Simulation summary

PBEsol+U predicts that Pd replacing Nb (Pd(Nb)) in ferroelectric LiNbO3 (#161) (1 in every 8 substituted) has a total spin moment per cell of 0.999 μ_B and a largest single-site spin moment (m_max) of 0.248 μ_B.

LDA predicts that a neutral Cu vacancy in CsCuC2 (P42/mmc) (32-atom cell) (remark: doubtful: the moment doesn't fit the electron count, so bands are partly filled on this k-mesh) has a total spin moment per cell of 0.850 μ_B and a largest single-site spin moment (m_max) of 0.134 μ_B.

r2SCAN predicts that Sr replacing Y (Sr(Y)) in LaYO3 (#148) (1 in every 6 substituted) has a total spin moment per cell of 1 μ_B and a largest single-site spin moment (m_max) of 0.128 μ_B.

rVV10 predicts that Sb replacing Zn (Sb(Zn)) (next to 2 Br and 2 Cl) in ordered ZnCl1.5Br0.5 (#25) (1 in every 8 substituted) has a total spin moment per cell of 1 μ_B and a largest single-site spin moment (m_max) of 0.392 μ_B.

SOGGA predicts that I replacing Se (I(Se)) (site 3 of 3) in Tl2SiSe3 (#2) (I doping level: 5.56%) (remark: doubtful) has a total spin moment per cell of 0.498 μ_B and a largest single-site spin moment (m_max) of 0.050 μ_B.

HSE06 gives a neutral Ga-on-Sb antisite (Ga(Sb)) in ordered Ga0.75Al0.25P0.5Sb0.5 (#5) (calculated in a cell of 32 atoms) (remark: doubtful) a total spin moment per cell of 2 μ_B.

PBEsol predicts that Cd replacing Ga (Cd(Ga)) (site 2 of 3) in Ga3Al3AsSb5 (#156) (1 in every 12 substituted) (remark: doubtful: the moment doesn't fit the electron count, so bands are partly filled on this k-mesh) has a total spin moment per cell of 0.506 μ_B and a largest single-site spin moment (m_max) of 0.042 μ_B.

PBEsol predicts that Re substituting for Te in alpha-TeO2 (P41212) (1 in 8) has a total spin moment per cell of 3 μ_B.

AM05 predicts that Pb replacing Tl (Pb(Tl)) in TlTaF6 (#148) (1 in every 4 substituted) has a total spin moment per cell of 1 μ_B and a largest single-site spin moment (m_max) of 0.212 μ_B.

r²SCAN+D3(BJ) predicts that Hg replacing Na (Hg(Na)) (7-fold site) in monoclinic Na3VF6 (Hg doping level: 8.33%) has a total spin moment per cell of 7 μ_B and a largest single-site spin moment (m_max) of 1.494 μ_B.

r2SCAN predicts that a neutral Cr interstitial (Cr(i)) in K3CrH6 (#225) (calculated in a cell of 40 atoms) has a total spin moment per cell of 18 μ_B and a largest single-site spin moment (m_max) of 3.151 μ_B.

PBEsol predicts that Fe replacing Se (Fe(Se)) (site 2 of 2) in BaSc2Se4O12 (#2) (1 in every 8 substituted) has a total spin moment per cell of 4 μ_B and a largest single-site spin moment (m_max) of 2.676 μ_B.